indium gallium zinc oxide in R3m, no. 160, Mn_Ga, ordered supercell, q = 0, 4 unpaired spins, defect density 1e20 cm⁻³ by HSE06 (partly with r²SCAN force constants) + T-matrix and Boltzmann transport (remark: the same calculation in r2SCAN missed its lab check; leaves out scattering by the defect's spin or reorientation; the real, disordered material conducts heat much less well) → mean phonon-defect scattering rate from the force-constant change alone (0.5 THz) 0.0023 ns⁻¹, mean phonon-defect scattering rate from the force-constant change alone (1 THz) 0.032 ns⁻¹, mean phonon-defect scattering rate from the force-constant change alone (1.5 THz) 0.16 ns⁻¹, mean phonon-defect scattering rate from the force-constant change alone (2 THz) 0.59 ns⁻¹, mean phonon-defect scattering rate from the force-constant change alone (3 THz) 14 ns⁻¹, mean phonon-defect scattering rate from the force-constant change alone (4 THz) 10 ns⁻¹
cubic indium oxide, Be_In, In site with C2 symmetry, +3 charge state, Be off-center, free-carrier scattering neglected, defect concentration 1×10²⁰ cm⁻³ by r²SCAN + T-matrix and Boltzmann transport (remark: this method missed its lab check on dopants that give free carriers; the defect's scattering is probably a little low) → mean phonon-defect scattering rate from the force-constant change alone (0.5 THz) 0.15 ns⁻¹, mean phonon-defect scattering rate from the force-constant change alone (1 THz) 2.4 ns⁻¹, mean phonon-defect scattering rate from the force-constant change alone (1.5 THz) 13 ns⁻¹, mean phonon-defect scattering rate from the force-constant change alone (2 THz) 52 ns⁻¹, mean phonon-defect scattering rate from the force-constant change alone (3 THz) 140 ns⁻¹, mean phonon-defect scattering rate from the force-constant change alone (4 THz) 130 ns⁻¹
4H-silicon carbide, Niᵢ, 4H polytype, charge +1, 1 unpaired electron(s), no free-carrier scattering, 1×10²⁰ defects/cm³ by r²SCAN + T-matrix and Boltzmann transport (remark: this method missed its lab check on dopants that give free carriers; the defect's scattering is probably a little low; leaves out scattering by the defect's spin or reorientation; rough, as its electronic state depends on the k-points) → mean phonon-defect scattering rate from the force-constant change alone (2 THz) 0.093 ns⁻¹, mean phonon-defect scattering rate from the force-constant change alone (3 THz) 0.55 ns⁻¹, mean phonon-defect scattering rate from the force-constant change alone (4 THz) 2.3 ns⁻¹, mean phonon-defect scattering rate from the force-constant change alone (6 THz) 23 ns⁻¹, mean phonon-defect scattering rate from the force-constant change alone (8 THz) 78 ns⁻¹, mean phonon-defect scattering rate from the force-constant change alone (12 THz) 100 ns⁻¹
diamond (carbon), Arᵢ, charge q = 0, n_def = 1×10²⁰ cm⁻³ by r²SCAN + T-matrix and Boltzmann transport (remark: this method missed its lab check) → mean phonon-defect scattering rate from the force-constant change alone (4 THz) 0.11 ns⁻¹, mean phonon-defect scattering rate from the force-constant change alone (6 THz) 0.63 ns⁻¹, mean phonon-defect scattering rate from the force-constant change alone (8 THz) 2.9 ns⁻¹, mean phonon-defect scattering rate from the force-constant change alone (12 THz) 24 ns⁻¹, mean phonon-defect scattering rate from the force-constant change alone (16 THz) 91 ns⁻¹, mean phonon-defect scattering rate from the force-constant change alone (24 THz) 150 ns⁻¹